Calculated properties

Compound & Space group & Method & Result \\
\hline
GeTaS$_{2}$ & P6$_{3}$/mmc & r2SCAN & shortest Ta–S bond length 2.46 Å; shortest Ge–S bond length 2.64 Å \\
USc2K3Se6 & No. 12 & r²SCAN+rVV10 & shortest Sc–Se bond length 2.76 Å; shortest U–Se bond length 2.92 Å; shortest K–Se bond length 3.17 Å \\
Na4NiCo3O8 & R-3m & r²SCAN+U & shortest Co–O bond length 1.93 Å; shortest Ni–O bond length 1.98 Å; shortest Na–O bond length 2.28 Å \\
Y$_{2}$Mg$_{3}$Ga$_{2}$ & C2/m & r2SCAN & Ga–Ga nearest-neighbor distance 2.54 Å; shortest Mg–Ga bond length 2.78 Å; shortest Y–Ga bond length 3.02 Å \\
Ca$_{2}$Ir$_{4}$Ga$_{3}$Sn & P$\bar{4}$m2 & r2SCAN & shortest Ir–Ga bond length 2.48 Å; shortest Ir–Sn bond length 2.58 Å; shortest Ca–Ir bond length 3.17 Å \\
LaY2Cu & P4/mmm & r2SCAN & shortest Y–Cu bond length 2.99 Å; La–La nearest-neighbor distance 3.50 Å \\
MnNpBr6 & R-3 & r²SCAN+U & shortest Mn–Br bond length 2.70 Å; shortest Np–Br bond length 2.78 Å \\
HfCoRuAl & F$\bar{4}$3m & r2SCAN & shortest Co–Al bond length 2.65 Å; shortest Hf–Co bond length 2.65 Å; shortest Hf–Ru bond length 2.65 Å \\
Na$_{2}$LuMoO$_{4}$(PO$_{4}$) & Ibca & r2SCAN & shortest P–O bond length 1.53 Å; shortest Mo–O bond length 1.75 Å; shortest Lu–O bond length 2.22 Å; shortest Na–O bond length 2.28 Å \\
Ag$_{2}$AuGeS$_{4}$ & I$\bar{4}$2m & r2SCAN & shortest Ge–S bond length 2.24 Å; shortest Au–S bond length 2.49 Å; shortest Ag–S bond length 2.51 Å \\
KBa$_{4}$Cl$_{10}$ & C2/m & r²SCAN+rVV10 & Cl–Cl nearest-neighbor distance 2.79 Å; shortest K–Cl bond length 2.99 Å; shortest Ba–Cl bond length 3.13 Å \\
Ba3Pt2Zn & Pnma & r2SCAN & shortest Pt–Zn bond length 2.56 Å; shortest Ba–Pt bond length 3.17 Å \\
In$_{2}$SiF$_{6}$ & Fm$\bar{3}$m & r2SCAN & shortest Si–F bond length 1.70 Å; shortest In–F bond length 3.01 Å \\
Li3Fe2GaO6 & P-3m1 & r²SCAN+U & shortest Ga–O bond length 2.01 Å; shortest Fe–O bond length 2.03 Å; shortest Li–O bond length 2.14 Å \\
Pd$_{8}$AgSb$_{2}$ & Immm & r2SCAN & shortest Pd–Sb bond length 2.68 Å; shortest Pd–Ag bond length 2.76 Å \\
Ni2RhPdGe2 & P4mm & r2SCAN & shortest Ni–Ge bond length 2.37 Å; shortest Pd–Ge bond length 2.44 Å; shortest Rh–Ge bond length 2.44 Å \\